Nb-doped 2H-WS2 (P63/mmc) with 3.12% of W sites substituted (5.7×10²⁰ cm⁻³), periodically doped bulk layered solid, neutral dopants, cell held at the pristine r2SCAN+rVV10 size and shape, no spin-orbit interaction by TASK on r²SCAN+rVV10 geometries (remark: not checked against measurements) -> calculated intrinsic band gap of the host material 1.374 eV